First-principles data

GGA-PBEsol run on RbBa7Sc4Nb4O24 (211) in P-43m finished: surface energy = 1.21 J m⁻²
r2SCAN+rVV10 run on Ta7TeS13 in R3 finished: energy cost of exfoliation per unit area (ΔE_exf) = 20.6 meV/Å^2